| formula | symmetry | system | theory | remark | result |
|---|---|---|---|---|---|
| orthorhombic tantalum vanadium oxide (TaVO4) | Cmmm | neutral Ta vacancy (Vac_Ta), 24-atom supercell | DFT-PBEsol | - | mean outward shift of the defect site's first shell of neighbours 0.208 Å; largest shift of a host atom 0.274 Å |
| Cr2I3Br3 | - | sheet | MS2 | - | net moment 0.75 μB/atom |
| monoclinic titanium tin selenide (TiSn2Se6) | C2/m | freestanding sheet, 2 monolayers | PBE+D3(BJ) | - | cleavage energy 0.43 J/m2 |
| hexagonal vanadium germanide (VGe2) | P6222 | (0001) slab, thickness t = 6.6 Å | DFT-PBEsol | - | surface energy 1.78 J/m2 |
| orthorhombic IrSbTe(100) surface | Pca21 | thickness t = 16.0 Å | HSE06@PBE | - | calculated band gap 0.71 eV |
| MoO3-II | P21/m | substitutional P on the O site (P_O) (site 2 of 3), 1-in-24 replacement | DFT-r2SCAN | doubtful: it includes the strain energy of another functional's geometry | substitution energy 4.67 eV |
| KRbSr2Cl6 | Cmmm | - | DFT-r2SCAN | - | mean distance from K to its 8 nearest neighbours 3.604 Å |
| Ga2Al3P3As2 | Imm2 | (100) surface, 5.9 Å film | PW91 | - | electron affinity 5.02 eV |